r2SCAN meta-GGA gives Ca3 O9 Ta1 Ti2 in P-3m1 a density of 5.003 g/cm³, a mean distance to the nearest neighbour of 2.097 Å, a lattice constant a of 5.522 Å, a lattice constant c of 6.799 Å and a mean distance from the Ca site to its 12 nearest neighbours of 2.768 Å.